Calculated properties

According to r2SCAN+rVV10, a single Ru adatom at a B step (with a triangular microfacet) of Cu(111) (remark: this method missed its lab check on barriers; the adatom is metastable, as it's lower once it enters or rearranges the surface) has a hopping barrier on the upper terrace of 0.011 eV, a hopping barrier along the step's foot of 0.481 eV, a barrier for descending the step by a hop, from its upper edge of 0.805 eV, a Ehrlich-Schwoebel barrier by a hop (descent saddle less terrace saddle) of 0.775 eV, a barrier for descending the step by exchange, from its upper edge of 0.030 eV and a Ehrlich-Schwoebel barrier by exchange (descent saddle less terrace saddle) of 0.000 eV.
According to r2SCAN+rVV10, a single Ir adatom at an A-type step on Ir(111) with 50% Cu in the edge row, at every other site (remark: this method missed its lab check on barriers; the added element's arrangement is assumed) has a hopping barrier on the upper terrace of 0.520 eV, a hopping barrier along the step's foot of 1.385 eV, a barrier for descending the step by a hop, from its upper edge of 1.132 eV, a Ehrlich-Schwoebel barrier by a hop (descent saddle less terrace saddle) of 0.525 eV, a barrier for descending the step by exchange, from its upper edge of 0.325 eV and a Ehrlich-Schwoebel barrier by exchange (descent saddle less terrace saddle) of -0.283 eV.
At the RPBE level, a lone Ru adatom at an A step (square microfacet) of Ru(0001), with Ge at every third step-edge site (remark: the same calculation in r2SCAN+rVV10 missed its lab check on barriers; functionals disagree on its spin; the added element's arrangement is assumed) shows a hopping barrier on the upper terrace of 0.679 eV, a hopping barrier along the step's foot of 1.374 eV, a barrier for descending the step by a hop, from its upper edge of 0.791 eV, a Ehrlich-Schwoebel barrier by a hop (descent saddle less terrace saddle) of 0.315 eV, a barrier for descending the step by exchange, from its upper edge of 0.388 eV and a Ehrlich-Schwoebel barrier by exchange (descent saddle less terrace saddle) of -0.089 eV.
According to r2SCAN+rVV10, a single Rh adatom at a B step (with a triangular microfacet), with Ta in every second site of its edge, of Rh(111) (remark: this method missed its lab check on barriers; the slab's magnetism may be an artefact; the added element's arrangement is assumed) has a hopping barrier on the upper terrace of 0.204 eV, a hopping barrier along the step's foot of 0.809 eV, a barrier for descending the step by a hop, from its upper edge of 0.463 eV, a Ehrlich-Schwoebel barrier by a hop (descent saddle less terrace saddle) of -0.159 eV, a barrier for descending the step by exchange, from its upper edge of 0.179 eV and a Ehrlich-Schwoebel barrier by exchange (descent saddle less terrace saddle) of -0.443 eV.